Si3N4, recoiling Si atom, β-Si3N4 structure, bonded to 4 N, 182-atom cell at 0 K, kicked along [0.18 -0.36 0.18 -1], 49° from pointing at a bonded neighbour, on a line that passes 0.8 Å from the Si atom 4.1 Å ahead, one trajectory after a recoil of 67.5 eV / r2SCAN (remark: not checked against measurements) / highest potential energy of any trajectory frame, referenced to the ideal crystal 48.80 eV
AlN (P6₃mc, hexagonal), aluminum recoil atom, wurtzite structure, bonded to 4 N, 192-atom cell at 0 K, kicked along [0.91 -0.22 -0.69 -1], 48° from pointing at a bonded neighbour, on a line that passes 0.9 Å from the N atom 4.3 Å ahead, one trajectory after a recoil of 42.8 eV / r2SCAN molecular dynamics / potential energy increase ΔU with respect to the ideal lattice after 3.22 fs 2.99 eV / potential energy increase ΔU with respect to the ideal lattice after 5.17 fs 6.17 eV / potential energy increase ΔU with respect to the ideal lattice after 7.2 fs 8.50 eV / potential energy increase ΔU with respect to the ideal lattice after 10.81 fs 11.87 eV / potential energy increase ΔU with respect to the ideal lattice after 16.38 fs 14.57 eV / potential energy increase ΔU with respect to the ideal lattice after 23.72 fs 22.91 eV
Si (Fd3̄m, cubic), silicon recoil atom, bonded to 4 Si, 144-atom cell at 0 K, kicked along [0.83 -0.98 -1], 5° from pointing at a bonded neighbour, on a line that passes 0.2 Å from the Si atom 2.4 Å ahead, one trajectory after a recoil of 14.3 eV / r2SCAN molecular dynamics / potential energy increase ΔU with respect to the ideal lattice after 37.89 fs 6.63 eV / potential energy increase ΔU with respect to the ideal lattice after 56.49 fs 9.70 eV / potential energy increase ΔU with respect to the ideal lattice after 82.35 fs 10.50 eV
Al₂O₃, aluminum recoil atom, corundum structure, bonded to 6 O, 190-atom cell at 0 K, kicked about 3° off [0001], 46° from pointing at a bonded neighbour, on a line that passes 0.1 Å from the Al atom 2.6 Å ahead, one trajectory after a recoil of 27.1 eV / HSE06 on r2SCAN geometries (remark: not checked against measurements) / highest potential energy of any trajectory frame, referenced to the ideal crystal 17.01 eV
SiGe (F-43m), recoiling Ge atom, bonded to 4 Si, 144-atom cell at 0 K, kicked along [-0.2 -1 -0.57], 29° from pointing at a bonded neighbour, on a line that passes 1.2 Å from the Si atom 2.1 Å ahead, one trajectory after a recoil of 22.6 eV / r2SCAN molecular dynamics / potential energy increase ΔU with respect to the ideal lattice after 665.39 fs 12.12 eV / potential energy increase ΔU with respect to the ideal lattice after 999.11 fs 10.27 eV
CSi (F4̄3m, cubic), carbon recoil atom, bonded to 4 Si, 184-atom cell at 0 K, kicked along [0.32 -0.48 1], 26° from pointing at a bonded neighbour, on a line that passes 0.8 Å from the Si atom 1.7 Å ahead, one trajectory after a recoil of 39.1 eV / HSE06 on r2SCAN geometries (remark: not checked against measurements) / highest potential energy of any trajectory frame, referenced to the ideal crystal 29.54 eV
MgO (Fm-3m), recoiling Mg atom, bonded to 6 O, 184-atom cell at 0 K, kicked along [-0.03 0.87 1], 41° from pointing at a bonded neighbour, on a line that passes 0.2 Å from the Mg atom 3.0 Å ahead, one trajectory after a recoil of 39.1 eV / PBEsol on r2SCAN geometries (remark: not checked against measurements) / highest potential energy of any trajectory frame, referenced to the ideal crystal 23.36 eV